DFT results

- C dangling bond back-bonded to three Si atoms near the interface of SiO2 on the polar faces of 4H-SiC (model 4), 0.8 Å into the 4H-SiC from interface 2, the C face, (000-1), of 4H-SiC against SiO2, total charge 0, reaction: C• + H2 → C-H + H: r²SCAN (remark: one path at one site in one model; the products have a lower arrangement; the same calculation in HSE06 missed its lab check) final-state energy, E_FS, with the bare neutral dangling bond and H2 in the gas phase as the energy zero 0.60 eV